First-principles data

* rhombohedral dimanganese trisulfide (Mn2S3) (No. 148): r²SCAN formation energy per atom -0.88 eV/atom
* rhombohedral La2Mg16Al intermetallic (No. 160): r²SCAN formation energy per atom -0.09 eV/atom
* tetragonal CaYGa4 intermetallic (No. 119): r²SCAN formation energy per atom -0.64 eV/atom
* trigonal Li5AtCl4 (No. 156): r²SCAN formation energy per atom -1.85 eV/atom
* tetragonal CrNi12Sb3 (chromium nickel antimonide) (No. 123): r²SCAN formation energy per atom -0.06 eV/atom
* monoclinic K2La6OsI12 (potassium lanthanum osmium iodide) (No. 14): r²SCAN+rVV10 formation energy per atom -1.55 eV/atom
* In5SnBi2 (Pbam): r²SCAN+rVV10 formation energy per atom 0.06 eV/atom
* monoclinic AgAu5Sb6 (silver gold antimonide) (No. 12): r²SCAN formation energy per atom 0.02 eV/atom
* monoclinic BaBi2F8 (barium bismuth fluoride) (No. 12): r²SCAN formation energy per atom -3.06 eV/atom
* CaLaCuS3 (Pnma): r²SCAN formation energy per atom -1.93 eV/atom
* rhombohedral Li2CaSnBr6 (lithium calcium tin bromide) (No. 146): r²SCAN+rVV10 formation energy per atom -1.61 eV/atom
* CsCePdTe3 (Cmcm): r²SCAN+rVV10 formation energy per atom -1.14 eV/atom
* tetragonal SrMgAl3 intermetallic (No. 119): r²SCAN formation energy per atom -0.23 eV/atom
* triclinic Li2CaMnCl8 (lithium calcium manganese chloride) (No. 2): r²SCAN+U+rVV10 formation energy per atom -1.73 eV/atom
* cubic LiTl2AlCl6 (lithium thallium aluminum chloride) (No. 225): r²SCAN formation energy per atom -1.62 eV/atom
* Eu2Ni2Si (Immm): r²SCAN formation energy per atom -0.42 eV/atom
* monoclinic TaVSe4 (tantalum vanadium selenide) (No. 12): r²SCAN+rVV10 formation energy per atom -0.92 eV/atom
* VNi4P16 (C2/c): r²SCAN formation energy per atom -0.35 eV/atom
* rhombohedral KAg2PuCl6 (potassium silver plutonium chloride) (No. 148): r²SCAN+rVV10 formation energy per atom -1.69 eV/atom
* monoclinic Ge2Se3S (No. 8): r²SCAN+rVV10 formation energy per atom -0.28 eV/atom
* hexagonal Mg3IrGa3Ge2 (magnesium iridium gallium germanide) (No. 189): r²SCAN formation energy per atom -0.33 eV/atom
* hexagonal Tl5Pb3Cl12 (thallium lead chloride) (No. 189): r²SCAN+rVV10 formation energy per atom -1.25 eV/atom
* hexagonal Ba3Ca3As2P4 (No. 189): r²SCAN+rVV10 formation energy per atom -1.26 eV/atom
* monoclinic Ca2NiIrO6 (calcium nickel iridium oxide) (No. 14): r²SCAN+U formation energy per atom -2.03 eV/atom
* tetragonal NiPt3 intermetallic (No. 139): r²SCAN formation energy per atom -0.06 eV/atom
* monoclinic Pb4AsPCl2 (No. 10): r²SCAN+rVV10 formation energy per atom -0.59 eV/atom
* triclinic C17H10AgF5N4O2 (No. 2): r²SCAN+rVV10 formation energy per atom -0.32 eV/atom
* Sr3PdAg2 (Pnma): r²SCAN formation energy per atom -0.39 eV/atom
* cubic FeCoRuGa intermetallic (No. 216): r²SCAN formation energy per atom -0.22 eV/atom
* C15H13ClN4O2 (P-1): r²SCAN+rVV10 formation energy per atom -0.14 eV/atom
* cubic LaMgZnAl intermetallic (No. 216): r²SCAN formation energy per atom -0.29 eV/atom
* La17Al4V9N33 (F-43m): r²SCAN formation energy per atom -1.53 eV/atom